Simulation summary

1. Mo2Ga2C (space group P63/mmc): DFT (PBEsol) E_f -0.2 eV per atom
2. ScSiSe3 (space group R-3, no. 148): PET-MAD-S 1.6+D3(BJ) (machine-learned potential) frequency of the lowest Γ-point optical mode (negative values denote imaginary frequencies) 81.80 cm-1